Simulation summary

- wurtzite GaN with 12.5% Mg and 12.5% Sn on the cation sublattice, fully relaxed, single Ga36Mg6Sn6N48 SQS, single domain: r²SCAN (remark: not checked against measurements) elastic stiffness coefficient c11 (Voigt notation) 315 GPa, elastic stiffness coefficient c12 (Voigt notation) 122 GPa, elastic stiffness coefficient c13 (Voigt notation) 92 GPa, elastic stiffness coefficient c33 (Voigt notation) 326 GPa, elastic stiffness coefficient c44 (Voigt notation) 85 GPa